Computed values

Compound, Case, Functional, Density of states within about 0.4 eV of the Fermi level [states/eV per atom]
TiHfS2Se2, "Bi at the Hf position in a sheet, x_Bi = 25%", PBE, 0.175